{"compound": "cubic Pd", "space_group": "Fm-3m", "system": "oxygen in an interstitial position, most stable position, O coordination: 4 Pd", "method": "DFT (r2SCAN)", "remark": "run without spin, though r2SCAN would give the crystal moments", "O vibrational energy ħω (lowest of three modes, frozen host lattice) [meV]": 63, "second-lowest of the three local vibrational mode energies of O (host atoms fixed) [meV]": 63, "energy of the highest of the three local vibrational modes of O in a frozen host lattice [meV]": 63}
{"compound": "hexagonal Ti5Si3", "space_group": "P63/mcm", "system": "oxygen in an interstitial position, most stable position, O coordination: 6 Ti", "method": "DFT (r2SCAN)", "O vibrational energy ħω (lowest of three modes, frozen host lattice) [meV]": 43, "second-lowest of the three local vibrational mode energies of O (host atoms fixed) [meV]": 46, "energy of the highest of the three local vibrational modes of O in a frozen host lattice [meV]": 46}
{"compound": "hexagonal TiB2", "space_group": "P6/mmm", "system": "oxygen hopping between interstitial positions, at the highest-energy saddle point for 3D diffusion, O coordinated by 2 B", "method": "DFT (r2SCAN)", "lower vibrational energy ħω of O perpendicular to the migration path (host atoms fixed) [meV]": 65, "higher vibrational energy ħω of O perpendicular to the migration path (host atoms fixed) [meV]": 141}
{"compound": "Mo3Al", "space_group": "Pm-3n", "system": "interstitial O, another low site, O next to 1 Al and 2 Mo, 1.41 Å from the nearest ideal Al site", "method": "DFT (r2SCAN)", "O vibrational energy ħω (lowest of three modes, frozen host lattice) [meV]": 25, "second-lowest of the three local vibrational mode energies of O (host atoms fixed) [meV]": 77, "energy of the highest of the three local vibrational modes of O in a frozen host lattice [meV]": 84}